[r²SCAN+U] Mn3SnO8 (P6_3mc, hexagonal): upper bound on the polarization switching barrier = 388 meV atom⁻¹, polar double-well depth (upper bound) = 212 meV atom⁻¹, energy of the nonpolar reference structure relative to the polar phase = 212 meV atom⁻¹
[r²SCAN] RuGa3 (P4_2/mnm, tetragonal), calculated at 600 K: κph ∥ a = 3.0 W/m-K, κL,b = 3.0 W/m-K, lattice thermal conductivity along the c axis = 2.7 W/m-K
[r²SCAN] CaMg2WN4 (Pmn21): calculated lowest direct bandgap = 3.91 eV, calculated Eg (with SOC) = 3.76 eV
[r²SCAN + SOC] Yb4Mg3H14 (P-62m, hexagonal), electrons in the conduction band (remark: The undoped crystal's own electrons and holes change the coefficient by 10 μV/K or more up to 10¹⁸ per cm³ at 300 K, up to 10²⁰ at 600 K and up to 10²⁰ at 900 K, and the second set's often at heavier doping and lower temperature too. Those values hang on the gap, and on giving electrons and holes the same relaxation time. r2SCAN usually makes a gap too narrow. HSE06 gives these bands a gap of 1.83 eV): thermopower at 900 K for a doping level of 1e+18 cm⁻³ = -238 μV K⁻¹, thermopower at 900 K for a doping level of 1e+19 cm⁻³ = -237 μV K⁻¹, thermopower at 900 K for a doping level of 1e+20 cm⁻³ = -229 μV K⁻¹, thermopower at 900 K for a doping level of 1e+21 cm⁻³ = -163 μV K⁻¹